## gaseous Co(EtCp)F, name: (ethylcyclopentadienyl)fluorocobalt
G0W0@ωB97X-D3(BJ)//ωB97X-D3(BJ) results
remark: not checked against measurements
binding energy of occupied level 37 counted down from the HOMO, degenerate levels counted once: 24.9 eV
binding energy of occupied level 38 counted down from the HOMO, degenerate levels counted once: 27.5 eV
binding energy of occupied level 39 counted down from the HOMO, degenerate levels counted once: 33.7 eV